Simulation summary

With vdW-DF2, we obtain for F₂ on clean Co(0001) (coverage 1.19 per nm², reacted: split into 2 × F (on Co), 1 F-F bond opened) (remark: the same calculation in r2SCAN+rVV10 missed its lab check) a reactive adsorption energy from the gas (negative if exothermic) of -6.52 eV.

Calculations on GaCl₃ on a clean silicon (100) surface, p(2×2) reconstruction with asymmetric (buckled) dimers (coverage 0.85 per nm², reacted: split into Ga (on Si) and 3 × Cl (on Si), 3 Ga-Cl bonds opened) with RPBE-D3//r²SCAN+rVV10 (remark: the same calculation in r2SCAN+rVV10 missed its lab check; counts from the monomer, though the vapour can be largely dimers; other products may be lower) yield a reactive adsorption energy from the gas (negative if exothermic) of -3.64 eV.

Calculations on atomic O adsorbed on α-cristobalite SiO2(101) with 4.9 Si-CH3 per nm² (coverage 0.61 per nm², reacted: CH3O (with CH3 from the surface, on Si)) with RPBE-D3//r²SCAN+rVV10 (remark: not checked against measurements; other products may be lower) yield a reactive adsorption energy from the gas (negative if exothermic) of -5.17 eV.

With RPBE-D3//r²SCAN+rVV10, we obtain for XeF2 adsorbed on bare monoclinic HfO2(-111) (coverage 0.76 per nm², reacted: split into Xe (on Hf) and 2 × F (on Hf), 2 Xe-F bonds opened) (remark: not checked against measurements; other products may be lower) a reactive adsorption energy from the gas (negative if exothermic) of -2.18 eV.

With ωB97M-V//r²SCAN+rVV10, we obtain for SiMe2Cl2 adsorbed on amorphous Al2O3 with 7.2 OH per nm² (coverage 0.90 per nm², reacted: split into SiC2H6Cl (on O) and Cl (unbound), 1 Si-Cl bond opened) (remark: not checked against measurements; one small patch, and a learned potential made the glass; the surface is metastable, as it has a lower form; other products may be lower) a reactive adsorption energy from the gas (negative if exothermic) of -1.50 eV.

With vdW-DF2, we obtain for Co(CO)3(NO) adsorbed on Ru(0001), with a full layer of H in fcc hollows (coverage 0.99 per nm², reacted: CoC3HNO4 (with H from the surface, on H and Ru)) (remark: not checked against measurements; other products may be lower) a reactive adsorption energy from the gas (negative if exothermic) of -0.08 eV.

With r²SCAN+rVV10, we obtain for N2O adsorbed on bare Cu(111) (coverage 1.14 per nm², reacted: split into N2 (on Cu) and O (on Cu), 1 N-O bond opened) (remark: this method missed its lab check; other products may be lower) a reactive adsorption energy from the gas (negative if exothermic) of -2.55 eV.

With rev-vdW-DF2//r²SCAN+rVV10, we obtain for HCl adsorbed on GaN(10-10), with one NH2 on each top Ga and one H on each top N (coverage 1.01 per nm², reacted: split into Cl (unbound) and H (on N), 1 Cl-H bond opened) (remark: not checked against measurements; other products may be lower) a reactive adsorption energy from the gas (negative if exothermic) of -1.52 eV.

With rev-vdW-DF2//r²SCAN+rVV10, we obtain for HCl/Si₀.₅Ge₀.₅(100)-p(2×2), bare surface, buckled dimers (coverage 0.82 per nm², reacted: split into Cl (on Si) and H (on Ge), 1 Cl-H bond opened) (remark: the same calculation in r2SCAN+rVV10 missed its lab check; one random arrangement of the alloy; other products may be lower) a reactive adsorption energy from the gas (negative if exothermic) of -2.09 eV.